First-principles data

We ran DFT-r2SCAN on interstitial Ru in monoclinic HfO2 [P21/c] (net spin 2 μB at charge +4 and 1 μB at charge +3) (remark: an unsure charge correction; the host also self-traps holes; such energies were too low in their lab check) and found that its vertical photoionization energy for hole emission from charge state +4 is 1.30 eV.